Computed values

## F-terminated amorphous HfO2 (6.7 F nm⁻²), surface O atom (bonded to O and 3 Hf; 4.7 Å below the adsorbate-free surface's top heavy atom; one of 2 alike) beside reacted F2 (split into 2 × F (on Hf)), coverage 0.84 × 10¹⁴ cm⁻²
HSE06 ΔSCF on r2SCAN+rVV10 geometries results
remark: its lab check passed, but had no case like this; one small patch, and a learned potential made the glass; the surface is metastable, as it has a lower form; other products may be lower; less sure, as electrons probably drifted into a level that the hole pulls down
BE(O 1s) relative to E_vac of the surface prior to adsorption (single-line experimental calibration): 538.26 eV
ΔBE(O 1s) vs. the substrate peak: 2.63 eV

## α-cristobalite SiO2(101) with 4.9 single silanols per nm², surface O atom (bonded to Si, and to Cu of the adsorbate; 0.3 Å below the adsorbate-free surface's top heavy atom) beside the adsorbed product of the step O-Cu(hfac)* + N2H4 → O-Cu(NHNH2)* + Hhfac (earlier: Cu(hfac)2 binds at O-H and loses hfac as Hhfac), coverage 0.61 per nm²
PBEsol ΔSCF on r2SCAN+rVV10 geometries results
remark: its lab check passed, but had no case like this; the product may have lower forms
BE(O 1s) relative to E_vac of the surface prior to adsorption (single-line experimental calibration): 536.64 eV
ΔBE(O 1s) vs. the substrate peak: -1.31 eV